compound  space group  theory  average hole effective mass [mₑ]
potassium auride (KAu)  Fm-3m, no. 225  r2SCAN+rVV10, without spin-orbit coupling, averaged at 300 K, over all directions  1.98
Sr2CoSbO6  P-1  r2SCAN+U, averaged at 300 K  1.48